DFT results

HgSnPb₃Te₅ in R3m by LAK (remark: doubtful: it includes the strain energy of another functional's geometry) => enthalpy of formation -0.24 eV/atom
GaFe₆Si in P6̄m2 by DFT (PBEsol) => net magnetic moment μ 1.52 μB/atom
Co₄MnHf₅ in P4/mmm by DFT (PBEsol) => atomic volume 15.1 Å3/atom
Al₂Ga₆As₅Sb₃ in R3m, on the lattice of Ga6Al2P5Sb3 by DFT (r2SCAN) => mean nearest-neighbour (NN) spacing 2.439 angstrom, average distance from the As site to its 4 nearest neighbors 2.440 angstrom
W3MoO12 in Pmmm, +0.8% biaxial strain in the (010) plane by r2SCAN+rVV10 (remark: doubtful) => electron effective mass 0.24 mₑ
CdHg4Se3STe in C2221 by hybrid DFT (HSE06) => enthalpy of formation -0.37 eV/atom
SnCd₃Cu₂ in Cmmm by hybrid DFT (HSE06) => atomic volume 19.1 Å3/atom
Al₂PtRh₂IrMn₂ in P4̄m2 by AM05 => DOS near EF (about ±0.2 eV) 0.307 states/eV per atom, spin polarization near the Fermi level 46.94 %, largest local spin magnetic moment μ_spin 3.550 μB
double perovskite TaAlSr₂O₆ in Fm3̄m, +2% uniaxial strain along [110] by DFT (r2SCAN) => median energy of optical transitions 9.640 eV, energy relative to the unstrained structure 4.161 meV per atom, axial stress under uniaxial loading (tensile positive) 5.816 GPa
AuRu₅ in P4/mmm, on the lattice of Pt5Au by hybrid DFT (HSE06) => elastic constant C33 181.6 GPa, elastic constant C44 59.07 GPa, Poisson's ratio (Voigt–Reuss–Hill average) 0.247, speed of sound (longitudinal, polycrystalline) 4.352 km/s, speed of sound (shear waves, polycrystal) 2.522 km/s, θD^el 333.9 K
Co₄W₃Ta₂ in P3̄m1 by EAM (force field) => VRH shear modulus G 64.87 GPa, aggregate Young's modulus Y (VRH) 175.6 GPa, elastic constant C11 315.9 GPa, elastic constant C12 154.3 GPa, elastic constant C13 129.0 GPa, elastic constant C33 344.9 GPa
AlInTe₂ in R3̄m by DFT (PBEsol) => atomic volume 27.3 Å3/atom
Al₃Ga₄P₃Sb₄ in R3m, -0.8% biaxial strain in the (0001) plane by DFT (r2SCAN) => energy relative to the unstrained structure 1.510 meV per atom, mean in-plane stress σ∥ (positive = tensile) -1.165 GPa
Al₇Ni₂Co₃Pt₂ in P2/m, +1.5% shear strain between [010] and [100] by DFT (PBEsol) => calculated band-gap energy 0.00 eV
SiO₂ in C2/m by SevenNet-0 (machine-learned potential) => enthalpy of formation -2.84 eV/atom; vs experimental value: SiO2 (alpha quartz, P3121): formation enthalpy = -910.94 kJ/mol
WNbTa₂Se₈ in Pmm2, +1.5% biaxial strain in the (010) plane by TM => DOS near EF (about ±0.4 eV) 0.575 states/eV per atom